crystal	space group	functional	remark	magnetic moment per atom [μ_B/atom]
Li8Mn8Ga9SbTe24	I-4m2	DFT-HSE06	the magnetic order is undecided	0.0
rock-salt calcium polonide	-	r2SCAN+rVV10	-	0.0
tetragonal Ge4 S5	No. 87	r2SCAN+rVV10	-	0.0
TiO2-II	Pbcn	HSE06+D3	-	0.0
trigonal magnesium arsenide	-	r2SCAN+rVV10	-	0.0
cubic Bi2 Pd1	No. 225	DFT-PBEsol	-	0.0
tetragonal tellurium dioxide (TeO2)	No. 109	DFT-HSE06	-	0.0
triclinic Mn1 Nb1 O4	No. 2	r2SCAN+U	-	0.0
orthorhombic Ba1 Pb1 Sr2 Te4	No. 25	r2SCAN+rVV10	-	0.0
trigonal C1 Cl2 Zr2	No. 164	r2SCAN+D4	-	0.0
MoTe	P63/m	DFT-r2SCAN	-	0.0
monoclinic K2 S4 Si1 Zn1	No. 15	DFT-HSE06	-	0.0
monoclinic Cl6 O1 Ru2	No. 12	HSE06+D3	-	0.0
monoclinic Hg1 S1 Se1 Ta1	No. 7	r2SCAN+rVV10	-	0.0
tetragonal Al3 Ge2 Re1 Ru2	No. 123	DFT-r2SCAN	-	0.0
tetragonal Cu1 In2 Na1 Te4	No. 121	DFT-r2SCAN	-	0.0
tetragonal Ag1 O4 Pb1 Zn2	No. 121	DFT-r2SCAN	the magnetic order is undecided	0.1
T′-La2PdO4	No. 139	DFT-r2SCAN	-	0.0
cubic Ru1 Tc1 Ti1 Zn1	No. 216	DFT-r2SCAN	-	0.0
Sb2Se	P-3m1	r2SCAN+rVV10	-	0.0
monoclinic Cu1 Nb1 O5 Ti1	No. 4	DFT-HSE06	-	0.0
orthorhombic Pt1 Rb4	No. 63	r2SCAN+rVV10	-	0.0
monoclinic Se2 Te1	No. 5	r2SCAN+rVV10	-	0.0
Ba3Si6O6(CN2)3N4	P1	PBE0	-	0.0
tetragonal Cu1 Ge3 La1	No. 107	DFT-r2SCAN	-	0.0
trigonal Ga2 Lu1 Pt2	No. 164	DFT-r2SCAN	-	0.0
SbSe	P21/m	r2SCAN+rVV10	-	0.0
rhombohedral Hg1 Se3 Sn2	No. 160	HSEsol	-	0.0
cubic Ag3 P6 Pb2 Si3	No. 217	r2SCAN+rVV10	-	0.0
rhombohedral P3 Se10 Tb12	No. 146	DFT-r2SCAN	4f moments left out	0.0
rhombohedral As2 Na1 Sn2	No. 166	vdW-DF3-opt2	-	0.0
orthorhombic As1 Gd1 O1	No. 44	DFT-r2SCAN	-	0.0